Computed values

Compound; Space group; Method; Energy of mixing from HfAsBi and HfSbBi in the P4/nmm structure [meV/atom]
ordered HfSb0.5As0.5Bi; P4mm, No. 99; optB88-vdW; 29.74